First-principles data

At the rev-vdW-DF2 level, the reaction HCOOH* → HCOO* + H* on Ru(10-15) precovered with 2.2 TMM per nm² (1.35 nm² cell, tmm: trimethylenemethane) (remark: this method missed its lab check on clean surfaces' barriers; the layer has a lower arrangement that the search missed; the barrier may be too high, as the path starts above the reactants' lowest state; counts from the reactant's rearranged layer; the top may be too high, as its layer is in a higher form than the reactant's; the search may have missed a lower arrangement of the layer; any barrier to entering the layer is left out) shows an energy of the transition state relative to the gas-phase reactant of -0.57 eV.
At the RPBE//rev-vdW-DF2 level, the reaction Al(acac)(CH3)2* → Al(CH3)2* + acac* on Mo(111) (acac: acetylacetonate) shows an energy of the transition state relative to the gas-phase reactant of -0.74 eV.